Computed values

compound, symmetry, expt., functional, remark, bulk modulus [GPa]
Ca6AuAg, I4/mmm, -, GGA-PBEsol, -, 27
InAl3Ga2PAs5, Cm, -, GFN1-xTB (tight binding), -, 64
In3AlO6, P-6m2, -, SevenNet-0 (machine-learned potential), -, 160
Sc4Ir2Si, R-3m, -, MACE-MPA-0 (machine-learned potential), -, 106
Zr5S4, I4/m, -, MACE-MPA-0 (machine-learned potential), -, 86
InBiO4, Cmmm, -, GGA-PBEsol, -, 148
SrCaZrPbO6, R3, -, vdW-DF2, -, 106
VIr3, P63/mmc, -, HSE, -, 372
Sr2CuO2ClBr, I4mm, -, MACE-MPA-0 (machine-learned potential), -, 49
Co4CuAl5, P4/mmm, -, GGA-PBEsol, -, 178
LaInZnTe2Se, Pm, -, HSE, -, 17
triiron aluminide, Immm, "Fe3Al (Fm-3m): bulk modulus = 136 GPa (298 K, isothermal)", GGA-PBEsol, -, 186
KRbCd2F6, Fm-3m, -, AM05, -, 58
La2PtGa, P21/m, -, MACE-MPA-0 (machine-learned potential), -, 57
Co3PtPd2, C2/m, -, EAM (force field), -, 216
Pd10ZnAg, C2/m, -, MACE-MPA-0 (machine-learned potential), -, 139
GaSn2Sb, I-42d, -, GGA-PBEsol, -, 44
Fe6Co3Pt2Ni, P4mm, -, GGA-PBEsol, -, 219
Ga3FeN4, P-43m, -, MACE-MPA-0 (machine-learned potential), not the ground state, 144
SrCaRuH6, F-43m, -, DFT-LDA, -, 61
Cs2ZnSnTe3Se, Cm, -, r²SCAN, -, 18
PtPd3Cu3, R-3, -, EAM (force field), -, 151
Ca4Ag16Bi3Sb, P-43m, -, GGA-PBEsol, -, 80
Ti3WRu2, P4/mmm, -, PET-OMAD-S (machine-learned potential), -, 198